{"compound": "MgAl2O4 spinel", "method": "DFT (PBE)", "shear elastic modulus [GPa]": 97, "E [GPa]": 247, "lab value": "shear modulus = 108.3 GPa (spinel, single crystal, 298 K, natural crystal, isotropic Hashin-Shtrikman average of single-crystal constants, rectangular parallelepiped resonance), Young's modulus = 260 GPa (ceramic)"}
{"compound": "MnUF6", "space_group": "P2_1/m, monoclinic", "method": "r2SCAN+U", "theoretical E_gap [eV]": 1.97}
{"compound": "Cr2SiO4", "space_group": "Fddd, orthorhombic", "method": "hybrid DFT (HSE06)", "ΔH_f [eV atom⁻¹]": -2.35}
{"compound": "NiFeOF3", "space_group": "C2/m, monoclinic", "method": "r2SCAN+rVV10", "net magnetic moment μ [μ_B/atom]": 0.50}